First-principles data

Nb2FeB2 (space group P4/mbm), neutral B vacancy, 30-atom cell | r²SCAN | largest displacement magnitude among host-lattice atoms 0.067 Å
Ti4MoC4N (space group R-3m, #166), neutral N(i) defect, 40-atom cell | r²SCAN | largest displacement magnitude among host-lattice atoms 0.514 Å
Ba-In-Ga compound Ba2In5Ga3 (space group P-4m2, #115), neutral Ga(i) defect, 30-atom cell | r²SCAN (remark: doubtful: the result may have an error that comes from the set-up or the analysis) | largest displacement magnitude among host-lattice atoms 1.805 Å
Ba3Hf2MnO9 (space group P-3m1), neutral H interstitial, 30-atom cell | HSE06 | largest displacement magnitude among host-lattice atoms 0.249 Å
NaSnGaF6 (space group P312), neutral F interstitial, 27-atom cell | HSE06 | largest displacement magnitude among host-lattice atoms 1.951 Å
Ba2Zr3O8 (barium zirconium oxide) (space group C2/m, #12), neutral Li(i) defect, 26-atom cell | r²SCAN | largest displacement magnitude among host-lattice atoms 0.229 Å
antifluorite rubidium oxide, neutral H(i) defect, 24-atom cell | r²SCAN | largest displacement magnitude among host-lattice atoms 0.464 Å
ScAuSi (scandium gold silicide) (space group P-6m2, #187), neutral O(i) defect, 24-atom cell | r²SCAN (remark: doubtful: the cell, or its vacuum, may be too small for this result) | largest displacement magnitude among host-lattice atoms 0.738 Å
Sc-Ta-Fe compound ScTaFe4 (space group F-43m, #216), neutral N(i) defect, 24-atom cell | r²SCAN | largest displacement magnitude among host-lattice atoms 0.413 Å
Ca-Sc-In compound CaSc2In9 (space group P4/mmm, #123), neutral H(i) defect, 24-atom cell | r²SCAN | largest displacement magnitude among host-lattice atoms 0.243 Å
SnPtS4 (tin platinum sulfide) (space group P-3m1, #164), neutral Sn(i) defect, 36-atom cell | r2SCAN+D3(BJ) | largest displacement magnitude among host-lattice atoms 0.460 Å
Rb2PdF5 (rubidium palladium fluoride) (space group P4/mmm, #123), neutral F(i) defect, 32-atom cell | r²SCAN | largest displacement magnitude among host-lattice atoms 0.316 Å
TaNbMo5P7 (tantalum niobium molybdenum phosphide) (space group P3m1, #156), neutral H(i) defect, 42-atom cell | r²SCAN | largest displacement magnitude among host-lattice atoms 0.037 Å
Pt-Al-Sn compound Pt5AlSn (space group P4/mmm, #123), neutral Pt(i) defect, 28-atom cell | r²SCAN | largest displacement magnitude among host-lattice atoms 2.608 Å
InGa3NAs3 (space group Pm, #6), neutral Vac(In) defect, 32-atom cell | r²SCAN | largest displacement magnitude among host-lattice atoms 0.591 Å
Rb4Fe2S5 (rubidium iron sulfide) (space group P-1, #2), neutral Cu(i) defect, 44-atom cell | GGA-PBEsol (remark: not the ground state; doubtful) | largest displacement magnitude among host-lattice atoms 0.772 Å
SrTe2 (strontium telluride) (space group I4/mcm, #140), neutral Vac(Te) defect, 48-atom cell | r²SCAN | largest displacement magnitude among host-lattice atoms 0.564 Å
Ba2Mg2Ga (space group C2/c), neutral Ga interstitial, 40-atom cell | r²SCAN | largest displacement magnitude among host-lattice atoms 0.558 Å
Fr2AgSbCl6 (space group Fm-3m, #225), neutral H(i) defect, 30-atom cell | HSE06 | largest displacement magnitude among host-lattice atoms 0.171 Å
RbMgBiCl6 (rubidium magnesium bismuth chloride) (space group P312, #149), neutral Ar(i) defect, 27-atom cell | r²SCAN | largest displacement magnitude among host-lattice atoms 0.699 Å
Sc4BiTe2Se (space group P2/m), neutral B interstitial, 32-atom cell | r²SCAN | largest displacement magnitude among host-lattice atoms 0.510 Å
Mg-Rh-Cu compound MgRhCu2 (space group P4/mmm, #123), neutral H(i) defect, 32-atom cell | r²SCAN | largest displacement magnitude among host-lattice atoms 0.078 Å
Y3Zn4Ga4 (space group C2/m), neutral O interstitial, 33-atom cell | r²SCAN | largest displacement magnitude among host-lattice atoms 0.285 Å
CsGeO6I (space group P312, #149), neutral I(i) defect, 27-atom cell | r²SCAN | largest displacement magnitude among host-lattice atoms 0.916 Å
indium(I) bromide (InBr) (space group Cmcm, #63), neutral Li(i) defect, 24-atom cell | GGA-PBEsol | largest displacement magnitude among host-lattice atoms 0.364 Å
RbAg2PS2Se2 (space group C2, #5), neutral Se(S) defect, 32-atom cell | GGA-PBEsol | largest displacement magnitude among host-lattice atoms 0.128 Å
Ni-Cu compound Ni3Cu (space group I4/mmm, #139), neutral B(i) defect, 32-atom cell | r²SCAN | largest displacement magnitude among host-lattice atoms 0.138 Å
MgZn7O8 (magnesium zinc oxide) (space group C2, #5), neutral Li(i) defect, 32-atom cell | r²SCAN | largest displacement magnitude among host-lattice atoms 0.192 Å
In4GaAlN6 (space group R3), neutral Cu interstitial, 24-atom cell | r²SCAN | largest displacement magnitude among host-lattice atoms 0.224 Å
Ba-Fe-Al compound BaFeAl3 (space group Pm-3m, #221), neutral C(i) defect, 35-atom cell | r²SCAN | largest displacement magnitude among host-lattice atoms 0.220 Å
RhPdGa (space group I4mm), neutral Pd-on-Ga antisite, 27-atom cell | r²SCAN | largest displacement magnitude among host-lattice atoms 0.119 Å
TaNbC2 (space group P31m), neutral Ta interstitial, 36-atom cell | r²SCAN | largest displacement magnitude among host-lattice atoms 1.394 Å